Computed values

Compound	Space group	Functional	Remark	Result
Sc₃SnO	No. 127	r²SCAN	-	nearest-neighbour bond length d(Sc–O) 2.21 angstrom; nearest-neighbour bond length d(Sc–Sn) 2.93 angstrom
CaP₂N₄	No. 9	r²SCAN shifted to the HSE06 gap	-	E_onset (direct absorption, α = 1/μm) 5.24 eV; calculated absorption onset relative to the band gap 0.23 eV; E_onset (direct absorption, α = 10/μm) 5.79 eV; direct-transition absorption coefficient α(589 nm) 0.00 per μm; η_max of an ideal 0.5 μm thick solar cell (direct transitions only) 0.0 %
C₂₈H₃₆S₂	No. 2	r²SCAN+rVV10	-	me* 3.20 m₀
La₄SiAs₂Se	No. 10	r²SCAN+rVV10	-	zz component of the Si electric-field-gradient tensor in its principal axis system 0.71 ×10²¹ V/m²; Si quadrupolar asymmetry parameter ηQ 0.86; zz component of the Se electric-field-gradient tensor in its principal axis system -2.04 ×10²¹ V/m²; Se quadrupolar asymmetry parameter ηQ 0.35
Ag₃AuSn₆	No. 14	r²SCAN	-	average Bader volume per Ag atom 20.6 Å³; average Bader volume per Au atom 24.4 Å³; average Bader volume per Sn atom 25.0 Å³
LaAgGa₂Al	No. 119	r²SCAN	metallic, and in good metals electrons carry most of the heat	electronic thermal conductivity from the Wiedemann–Franz law at 300 K 39 W m-1 K-1; bulk-to-shear modulus ratio 1.58; longitudinal sound velocity 4.79 km s⁻¹; shear sound velocity 2.80 km s⁻¹; mean acoustic wave velocity 3.11 km s⁻¹; Debye temperature TD 338 K; amorphous limit of the lattice thermal conductivity 0.77 W m-1 K-1
YZn₂In	No. 51	r²SCAN	-	product of resistivity and electron mean free path along the least favourable axis 25.4 ×10⁻¹⁶ Ω m²
BaMgMnF₇	No. 14	r²SCAN+U	-	occupation n_5p per Ba atom 6.0; normalized first moment of the occupied Ba 5p projected density of states about the VBM -10.15 eV; occupation n_3d per Mn atom 4.7; normalized first moment of the occupied Mn 3d projected density of states about the VBM -3.70 eV; occupation n_2p per F atom 5.7; normalized first moment of the occupied F 2p projected density of states about the VBM -3.44 eV